BaTeSe2 [Pm, monoclinic]
functional: r2SCAN+rVV10
remark: has imaginary modes; may be too low, without LO-TO splitting
frequency of the highest phonon mode: 196 1/cm

rock-salt CaSe [Fm-3m, cubic], mobile holes (h⁺)
functional: HSE06 + SOC
maximum PF/τ at 300 K: 5.7 ×10¹⁰ W/(m K² s)
maximum PF/τ at 600 K: 15 ×10¹⁰ W/(m K² s)
maximum PF/τ at 900 K: 28 ×10¹⁰ W/(m K² s)